{"compound": "ZnCd4SSe2Te2", "space_group": "#8", "method": "DFT-PBE", "ΔE_mix vs. Cm Zn5SSe2Te2 and Cm Cd5SSe2Te2 [meV per atom]": 8.156}